## Sn2S3Se (Cm, #8), atomic ordering with P3m1 symmetry
PET-OMAD-S+D3(BJ) (machine-learned potential) results
energy difference ΔE with respect to the P2/m ordered configuration: 1.872 meV per atom